Simulation summary

r²SCAN+D4 run on Sb2As4Te3 in P-3m1 finished: bulk modulus K = 41 GPa
a learned potential, on a structure that the potential relaxed and DFT didn't run on Nb2RuZn3 in P63/mmc finished: MLIP-relaxed volume (no DFT relaxation) = 14.95 Å3/atom, MLIP formation energy (MLIP-relaxed structure, no DFT relaxation) = -0.125 eV atom⁻¹, MLP-predicted formation energy with respect to competing phases for a structure relaxed by the MLP only, without DFT = 111 meV per atom
DFT-HSE06 run on Al2Ta6O11 in P-3m1 finished: computed bandgap energy = 1.87 eV
the Wannier-Mott model (on r²SCAN's masses and permittivity) run on germanium(IV) selenide (GeSe2) in I-42d (remark: by the Wannier-Mott model) finished: computed Eb of the optical-gap exciton = 0.07 eV
DFT-r2SCAN run on Pb2AlTaO6 in Fm-3m finished: shear modulus of elasticity = 101 GPa, modulus of elasticity = 257 GPa
DFT-r2SCAN run on Ca2SiO3(CN2) in P-62m, (20-21) slab (remark: may be polar) finished: γ_surf = 0.96 J/m²
r²SCAN+rVV10 run on Ba3La2Ge2Se4 in P63/mmc finished: bulk modulus K = 52 GPa
phonons alone in PBEsol, at 300 K run on TcAl2 in P6222 finished: electron λ_mfp(300 K) = 4.0 nm
DFT-r2SCAN run on NiBe3 in Immm finished: heat of formation = -0.29 eV atom⁻¹
DFT-r2SCAN run on La2P3N7 in P-421m finished: heat of formation = -1.24 eV atom⁻¹
vdW-DF-cx run on lithium bisulfide (LiSH) in P4/nmm finished: computed bandgap energy = 2.84 eV
DFT-r2SCAN run on Y2Os3Ge5 in C2/c finished: net magnetic moment μ = 0.00 μB per atom